Crystal; Space group; System; Method; Remark; Result
ordered AuSeBr0.25Cl0.75; No. 1; -; r²SCAN+D3(BJ); -; ΔHf -0.26 eV atom⁻¹
Zr2TiN; No. 71; -; LDA (VWN); -; computed E_gap 0.00 eV
InSb3P2As2; No. 8; in the unit cell of InGa3P2As2; PET-OMAD-S (machine-learned potential); without LO-TO splitting; highest optical phonon frequency at Γ 261 cm^-1
RbRhS2; No. 166; -; r2SCAN meta-GGA; -; "calculated density 4.972 g/cm3; nearest-neighbor distance averaged over all atoms 2.622 angstrom; unit-cell parameter a 3.707 angstrom; lattice constant c 21.26 angstrom; mean Rb-site bond distance (CN = 6) 3.224 angstrom"
AlWN3; No. 11; -; r2SCAN meta-GGA; without LO-TO splitting; highest optical phonon frequency at Γ 1009 cm^-1
Pb3ZnSn2S6; No. 12; -; SevenNet-l3i5 (machine-learned potential); -; cell volume per atom 26.0 Å³/atom
ordered HgGe0.5Si0.5As2; No. 82; -2% [001] uniaxial strain; HSE06 hybrid DFT; doubtful: the run may have ended in a false, metastable or unconverged electronic or spin state; "E(ε) − E(0) 1.916 meV per atom; uniaxial stress (+ tensile, − compressive) -1.074 GPa"
Y2ZrNiCu2Al3; No. 38; -; HSE12s; -; electronic DOS in a window of about ±0.2 eV centered on the Fermi energy 0.625 states/eV per atom